First-principles data

ScTi (space group P-3m1), 4 + 4 superlattice by LDA (remark: doubtful) → formation energy 0.07 eV/atom
Ba2YLuO5 (space group P1) by LDA (remark: doubtful: it includes the strain energy of another functional's geometry) → formation energy -3.39 eV/atom
PdNb2Te6 (space group #12) by optB88-vdW → formation energy -0.35 eV/atom
In4BPSb4 (space group R3m) by SevenNet-l3i5 (machine-learned potential) → formation energy 0.26 eV/atom
YInAl2N4 (space group #82) by PET-OMAD-S (machine-learned potential) → formation energy -1.08 eV/atom
Ga6NP4As (space group #146) by GAM → formation energy -0.24 eV/atom
AsP7S12 (space group #1) by r2SCAN+D3(BJ)-ATM → formation energy -0.25 eV/atom
VRh2Ga (space group #225) by LDA → formation energy -0.48 eV/atom
BaAg2VS4 (space group I222) by MACE-MPA-0 (machine-learned potential) → formation energy -0.87 eV/atom
PtNiCu2 (space group #139) by r²SCAN → formation energy -0.06 eV/atom
TiNbSnC (space group #187) by rMS-RPBEl → formation energy -0.65 eV/atom
Ru2AgCu3 (space group #38) by BEEF-vdW → formation energy 0.44 eV/atom